AuCu (space group Pmmn)
functional: HSE12s
remark: doubtful: it relaxed to a cell whose proportions differ from the given one's by over 8%
calculated band gap: 0.00 eV

sinoite (disilicon dinitride oxide), -1.5% biaxial strain in the (010) plane
functional: B3PW91
calculated band gap: 7.27 eV

Ti3ZrRu4 (space group Pmmm), on the lattice of Ti3NbRu4
functional: HSE06
calculated band gap: 0.00 eV

alumina (space group Cmc2₁, no. 36)
functional: DD-r²SCANH
calculated band gap: 8.43 eV
experiment: Al2O3 (phase not stated): band gap = 8.8 eV (approximate)

zirconium tantalum carbide (Zr₂TaC₃) (space group P-3m1, no. 164)
functional: r2SCAN
calculated band gap: 0.00 eV

Ba₂MgS₂Br₂ (space group I4/mmm, no. 139), -1% biaxial strain in the (100) plane
functional: r2SCAN
calculated band gap: 2.98 eV

gallium aluminum phosphide (GaAl₅P₆) (space group P-4m2, no. 115), at 3 GPa
functional: r²SCAN-L
calculated band gap: 1.79 eV

Na₂TiTeO₆ (space group R3, no. 146), -2.4% biaxial strain in the (0001) plane
functional: HSE06
calculated band gap: 4.77 eV